PuGa (I4/mmm) by r2SCAN -> magnetic moment 2.8 μB per atom
L12-ordered Fe3Pt, biaxially strained by -0.5% in the (111) plane by PBEsol -> magnetic moment 2.1 μB per atom; vs experiment: unstrained Fe3Pt (Cu3Au (L1_2) type, ordered, Pm-3m): saturation moment per atom 2.2 μB (extrapolated to 0 K, magnetization)
VSe2 (R3m) by rev-vdW-DF2 -> magnetic moment 0.1 μB per atom
ZrCo7 (P-6m2), on the lattice of TiCo7 by BLYP -> magnetic moment 1.0 μB per atom
CeIrGe3 (I4mm) by PBEsol+SOC -> magnetic moment 0.1 μB per atom
Y2V2O7 (Fd-3m), +1.5% biaxial strain in the (111) plane by HSE06 -> magnetic moment 0.2 μB per atom
La2Ni17 (R-3m, no. 166) by r2SCAN -> magnetic moment 0.4 μB per atom
Hf2ZrVN4 (Pmmm, no. 47), at 9 GPa by HISS -> magnetic moment 0.3 μB per atom
KTiCl3 (P63/mmc, no. 194) by r2SCAN+SOC (remark: doubtful) -> magnetic moment 0.2 μB per atom
RbCoF3 (P4/mmm) by optB86b-vdW -> magnetic moment 0.0 μB per atom
VSe (P63/mmc, no. 194), biaxially strained by +1.2% in the (10-10) plane by LDA+SOC (remark: not the ground state) -> magnetic moment 1.2 μB per atom
HfVS3Te (P3m1, no. 156) by r2SCAN -> magnetic moment 0.2 μB per atom